r²SCAN+rVV10 gives InSeTe (space group P2$_{1}$/c, no. 14) (remark: without LO-TO splitting) a highest phonon wavenumber at q = 0 (without LO–TO splitting) of 198 1/cm.

r²SCAN gives CrSb2 (space group Pnnm) (remark: without LO-TO splitting) a highest phonon wavenumber at q = 0 (without LO–TO splitting) of 262 1/cm.

r²SCAN+U gives SrMgVF6 (space group P-31c) (remark: without LO-TO splitting) a highest phonon wavenumber at q = 0 (without LO–TO splitting) of 529 1/cm.

r²SCAN predicts that L21 AlTiZr$_{2}$ (remark: without LO-TO splitting) has a highest phonon wavenumber at q = 0 (without LO–TO splitting) of 276 1/cm.

r²SCAN predicts that YCu2InO4 (space group P-3m1) (remark: without LO-TO splitting) has a highest phonon wavenumber at q = 0 (without LO–TO splitting) of 730 1/cm.

r²SCAN predicts that Be$_{2}$Na$_{2}$O$_{9}$Si$_{3}$ (space group Pnma, no. 62) (remark: without LO-TO splitting) has a highest phonon wavenumber at q = 0 (without LO–TO splitting) of 1176 1/cm.

r²SCAN+rVV10 gives BCl3 (space group P63/m) (remark: without LO-TO splitting) a highest phonon wavenumber at q = 0 (without LO–TO splitting) of 925 1/cm.

r²SCAN+rVV10 gives Cs2Hg3Sn2S8 (space group P-1) (remark: without LO-TO splitting) a highest phonon wavenumber at q = 0 (without LO–TO splitting) of 355 1/cm.

r²SCAN predicts that F$_{6}$HgKRb$_{2}$ (space group P$\bar{1}$, no. 2) (remark: has imaginary modes; without LO-TO splitting) has a highest phonon wavenumber at q = 0 (without LO–TO splitting) of 458 1/cm.

r²SCAN gives BiCa$_{3}$Cl$_{3}$O$_{3}$ (space group Pnma, no. 62) (remark: without LO-TO splitting) a highest phonon wavenumber at q = 0 (without LO–TO splitting) of 614 1/cm.

r²SCAN predicts that AlCoCuSe$_{4}$ (space group P4$_{1}$22, no. 91) (remark: without LO-TO splitting) has a highest phonon wavenumber at q = 0 (without LO–TO splitting) of 326 1/cm.

r²SCAN+rVV10 predicts that I$_{5}$K$_{2}$Pr (space group Pnma, no. 62) (remark: without LO-TO splitting) has a highest phonon wavenumber at q = 0 (without LO–TO splitting) of 146 1/cm.

r²SCAN gives BaAu2(SO4)4 (space group C2/m) (remark: without LO-TO splitting) a highest phonon wavenumber at q = 0 (without LO–TO splitting) of 1308 1/cm.

r²SCAN gives ZrCuSn2 (space group P4/nmm) (remark: without LO-TO splitting) a highest phonon wavenumber at q = 0 (without LO–TO splitting) of 203 1/cm.

r²SCAN gives CrCu$_{4}$Se$_{4}$ (space group I$\bar{4}$2m, no. 121) (remark: without LO-TO splitting) a highest phonon wavenumber at q = 0 (without LO–TO splitting) of 273 1/cm.

r²SCAN gives terbium oxysulfide (Tb$_{2}$O$_{2}$S) (space group P$\bar{3}$m1, no. 164) (remark: without LO-TO splitting) a highest phonon wavenumber at q = 0 (without LO–TO splitting) of 468 1/cm.